DFT results

- AlB3N3As (space group Imm2, no. 44): rev-vdW-DF2 V/N 11.9 Å³ per atom
- ordered In0.5Ga1.5O3 (space group Cm, no. 8): DFT (PBE) V/N 11.8 Å³ per atom